formula; case; functional; remark; ¹⁷O C_Q [MHz]
amorphous Ga-Zn oxide (Ga:Zn = 2:1); "O atom (bonded to 3 Ga; 3.22 Å from the defect) at an O vacancy (charge 0; the missing O was bonded to 3 Ga; nearest metals Ga at 1.6 Å, Ga at 1.7 Å, Zn at 3.4 Å, Zn at 3.4 Å and Ga at 3.5 Å)"; LAK on r2SCAN geometries; "such values missed their lab check; a learned potential made the glass; includes a lasting rearrangement of the glass"; 5.59